First-principles data

With r2SCAN+rVV10, we obtain for an F atom (bonded to W; accepting an H bond from O; one of 5 alike) of intact adsorbed WF6 on hydroxylated α-Al2O3(0001) termination with 15.3 μ-OH/nm² (adsorption density 0.73 nm⁻²) (remark: a bond of the surface opens) an interatomic distance between bonded F and W atoms of 1.92 angstrom, a d(H···A) of the H-bond accepted from O of 1.78 angstrom and a height above the topmost non-hydrogen atom of the adsorbate-free surface of 2.5 angstrom.
Calculations on an F atom (in C2H5F4W; bonded to W) of the adsorbed product of the step O-WF5* + BEt3 → O-WEtF4* + BEt2F (earlier: WF6 binds at O-H and loses F as HF) on α-cristobalite SiO2(101) with 4.9 single silanols per nm² (coverage 0.61 per nm²) with r2SCAN+rVV10 (remark: the product may have lower forms) yield an interatomic distance between bonded F and W atoms of 1.84 angstrom and a height above the topmost non-hydrogen atom of the adsorbate-free surface of 2.4 angstrom.
Calculations on an F atom (in F4W; bonded to W) of the adsorbed product of the step WF5* → WF4* + F* (earlier: WF6 dissociates at its bond to F) on bare Mo(110) surface (adsorption density 0.89 nm⁻²) with r2SCAN+rVV10 (remark: the product may have lower forms) yield an interatomic distance between bonded F and W atoms of 1.85 angstrom and a height above the topmost non-hydrogen atom of the adsorbate-free surface of 3.2 angstrom.